formula, symmetry, functional, product of resistivity and electron mean free path along the least favourable axis [×10⁻¹⁶ Ω m²]
Zr2C, "Pnma, orthorhombic", r²SCAN, 25.0
La2YNi4Ga2, C2/m, r²SCAN, 30.9